Computed values

| crystal | symmetry | case | functional | result |
|---|---|---|---|---|
| rhombohedral Cl6SrTi | R-3 | - | r²SCAN+rVV10 with independent particles and HSE06's gap | high-frequency dielectric constant ε∞ in the independent-particle approximation 3.87; Abbe value 10.8; polarization anisotropy of the absorption onset 0.00 eV; photovoltaic efficiency limit for an absorber thickness of 500 nm 1.3 %; absorption coefficient at 589 nm 0.00 per μm |
| tetragonal Cl6CrCs2 | I4/mmm | gap: HSE06, wavelength: 589, thickness: 500 | r²SCAN+rVV10 with independent particles and HSE06's gap | high-frequency dielectric constant ε∞ in the independent-particle approximation 3.89 |